First-principles data

Cd$_{2}$CP$_{2}$O$_{6}$Cl$_{2}$·5H$_{2}$O (space group No. 2) by r2SCAN+rVV10 → energy of formation -1.3 eV per atom
hcp In (space group No. 194) by DFT-r2SCAN → energy of formation 0.0 eV per atom
Ti$_{2}$Zn$_{3}$Al$_{3}$ (space group No. 47) by DFT-r2SCAN → energy of formation -0.4 eV per atom
Y3ZnC (space group Pnma) by DFT-r2SCAN → energy of formation -0.4 eV per atom
YMn4Fe8 (space group I4/mmm) by DFT-r2SCAN → energy of formation 0.1 eV per atom
Mg$_{2}$PdPt (space group No. 65) by DFT-r2SCAN → energy of formation -0.8 eV per atom
Sc$_{4}$Ir$_{2}$PdGa (space group No. 166) by DFT-r2SCAN → energy of formation -0.9 eV per atom
Ta2RuPd (space group P4/mmm) by DFT-r2SCAN → energy of formation -0.3 eV per atom
ZnNiCrO$_{4}$ (space group No. 74) by r2SCAN+U → energy of formation -1.8 eV per atom
K6HgF8 (space group R-3) by DFT-r2SCAN → energy of formation -2.7 eV per atom
Cs$_{2}$OsCl$_{5}$F (space group No. 107) by r2SCAN+rVV10 → energy of formation -1.7 eV per atom
Ti$_{13}$Sn$_{3}$ (space group No. 6) by DFT-r2SCAN → energy of formation -0.2 eV per atom
MAX-phase Cr$_{2}$AlC by DFT-r2SCAN → energy of formation -0.1 eV per atom
In$_{2}$NpBr$_{4}$Cl$_{2}$ (space group No. 12) by r2SCAN+rVV10 → energy of formation -1.4 eV per atom
CaAu$_{2}$Zn$_{2}$ (space group No. 139) by DFT-r2SCAN → energy of formation -0.5 eV per atom
TiV$_{5}$Mo$_{6}$ (space group No. 71) by DFT-r2SCAN → energy of formation -0.1 eV per atom
Sc$_{6}$Fe$_{2}$Pd (space group No. 71) by DFT-r2SCAN → energy of formation -0.2 eV per atom
Pr$_{2}$Mo$_{2}$C$_{3}$ (space group No. 14) by DFT-r2SCAN → energy of formation -0.3 eV per atom
K$_{2}$Mo$_{2}$O$_{5}$(SeO$_{3}$)$_{2}$ (space group No. 62) by DFT-r2SCAN → energy of formation -1.7 eV per atom
La$_{4}$Ga$_{2}$Ge$_{5}$ (space group No. 10) by DFT-r2SCAN → energy of formation -0.8 eV per atom
YPd$_{3}$As$_{2}$ (space group No. 164) by DFT-r2SCAN → energy of formation -0.8 eV per atom
Hf$_{3}$Ti$_{3}$GeSi$_{2}$ (space group No. 189) by DFT-r2SCAN → energy of formation -0.8 eV per atom
K$_{2}$NdTbSe$_{4}$ (space group No. 10) by r2SCAN+rVV10 → energy of formation -2.0 eV per atom
Y2Pd3 (space group Cmce) by DFT-r2SCAN → energy of formation -0.8 eV per atom
Ca3MgNp2N6 (space group C2/m) by DFT-r2SCAN → energy of formation -1.4 eV per atom
RbTl2PuCl8 (space group P2/m) by r2SCAN+rVV10 → energy of formation -1.7 eV per atom
Mg$_{5}$AuZn$_{2}$ (space group No. 140) by DFT-r2SCAN → energy of formation -0.2 eV per atom
CaRh$_{2}$Zn$_{9}$ (space group No. 141) by DFT-r2SCAN → energy of formation -0.3 eV per atom
RbPuGeS$_{3}$ (space group No. 11) by r2SCAN+rVV10 → energy of formation -1.4 eV per atom
VW (space group No. 129) by DFT-r2SCAN → energy of formation -0.1 eV per atom
Na2Cu(NO3)4 (space group P21/c) by r2SCAN+U → energy of formation -0.8 eV per atom
TlCdVCl$_{6}$ (space group No. 15) by r2SCAN+U+rVV10 → energy of formation -1.4 eV per atom